When a Ge_W center in monoclinic magnesium tungstate (sublattice concentration 1/8) is calculated with r2SCAN meta-GGA, the net μ_spin per cell is 2 μB and the maximum atom-resolved spin moment is 0.764 μB. We ran PBEsol+DMFT on ordered Ta0.5Nb0.5W3 (space group Pmmm, No. 47) and found that its maximum long-time d-shell magnetic moment in the paramagnetic phase is 0.000 μB, its largest instantaneous d-shell magnetic moment is 1.699 μB and its quasiparticle mass enhancement 1/Z is 1.010. When a W_Sn center in stannite copper cadmium tin selenide (sublattice concentration 1/4) is calculated with r2SCAN meta-GGA, the net μ_spin per cell is 1.926 μB and the maximum atom-resolved spin moment is 1.215 μB. When Tl substituting for In in Ca2Au3InGa4 (space group P-4m2) (1 in 4) is calculated with r2SCAN+SOC, the density of states within about 0.4 eV of the Fermi energy is 0.363 states/eV per atom.